{"formula": "PbAg4", "sg": "R-3m", "xc": "MACE-MPA-0 (machine-learned potential)", "shear modulus (VRH average) [GPa]": 14.25, "isotropic Young's modulus in the Voigt–Reuss–Hill (VRH) scheme [GPa]": 39.34, "second-order elastic constant C11 [GPa]": 76.95, "second-order elastic constant C12 [GPa]": 46.11, "second-order elastic constant C13 [GPa]": 40.38, "second-order elastic constant C33 [GPa]": 83.07}
{"formula": "Al3Cr", "sg": "I4/mmm", "case": "[001] axis strained uniaxially by -2%", "xc": "SOGGA11", "remark": "not the ground state", "magnetization M [μ_B/atom]": 0.44}
{"formula": "Pd4ZrHf3Ge4", "sg": "Cm", "case": "[100] axis strained by +1%, remaining dimensions unchanged", "xc": "r2SCAN meta-GGA", "near-Fermi-level density of states (DOS, window half-width ≈ 0.4 eV) [states/eV per atom]": 0.242, "energy relative to the unstrained structure [meV atom⁻¹]": 1.138, "uniaxial stress (tension positive) [GPa]": 2.077}
{"formula": "CoPtSi2", "sg": "P21", "xc": "GGA-PBEsol", "mean atomic volume [Å³ per atom]": 12.4}
{"formula": "Zn2PbSe2Te", "sg": "P3m1", "xc": "SevenNet-l3i5 (machine-learned potential)", "mean atomic volume [Å³ per atom]": 30.0}
{"formula": "CsIO3", "sg": "R3m", "case": "-2.4% biaxial strain in the (0001) plane, other dimensions held", "xc": "r2SCAN meta-GGA", "remark": "without LO-TO splitting", "highest-frequency Γ mode without LO–TO splitting [cm-1]": 768}
{"formula": "TaHf2Se4Te2", "sg": "C2/m", "case": "shear strain of +2.25% between the [010] and [001] directions", "xc": "HSE06+D3(BJ)", "computed electronic band gap [eV]": 0.00}
{"formula": "K2PtBr6", "sg": "P4/mnc", "case": "+2.25% biaxial strain in the (001) plane", "xc": "GGA-PBEsol", "remark": "doubtful", "electron effective mass m* [mₑ]": 0.58}